HfZr3W4Ag4 in I4mm / GGA-PBEsol (remark: doubtful: the reference from which the result counts may be unsound) / energy of mixing from HfWAg and ZrWAg in the P4/nmm structure: -1.878 meV/atom